DFT results

crystal  symmetry  system  method  remark  isotropic ⁶⁹Ga hyperfine coupling a [MHz]  axial ⁶⁹Ga hyperfine coupling b (A∥ = a + 2b) [MHz]
wurtzite GaN  P63mc  Ta on Ga's site, charge +1, spin 1/2, about Cs symmetry, nucleus: Ga with 4 N at 1.94 to 1.98 Å, 3.28 Å from the atom with the most spin, mean of 2 alike  r2SCAN on HSE06 geometries  rough, as it's sensitive to the k-mesh; the isotropic part lacks core polarization; in a test radical the isotropic part was over 25% off the all-electron value  51.7  2.42
β-Ga2O3  C2/m  Li on Ga's site next to a vacancy of O, charge +2, spin 1, on the Ga site with 4 O at a mean 1.84 Å and the O site with 3 Ga at a mean 1.91 Å, about Cs symmetry, nucleus: Ga with 4 O at 1.83 to 1.87 Å, 3.31 Å from the atom with the most spin, mean of 2 alike  r2SCAN on HSE06 geometries  the isotropic part lacks core polarization; in a test radical the isotropic part was over 25% off the all-electron value  -12.7  0.35